scalar-relativistic r2SCAN gives the rhenium–osmium neutral-atom pair in isolation (lowest-energy electronic state found) an energy of the highest occupied orbital at an internuclear distance of 0.45 Å of -3.62 eV, an energy of the highest occupied orbital at an internuclear distance of 0.5 Å of -3.01 eV, an energy of the highest occupied orbital at an internuclear distance of 0.6 Å of -4.10 eV, an energy of the highest occupied orbital at an internuclear distance of 0.7 Å of -4.52 eV, an energy of the highest occupied orbital at an internuclear distance of 0.8 Å of -4.67 eV and an energy of the highest occupied orbital at an internuclear distance of 0.9 Å of -4.82 eV.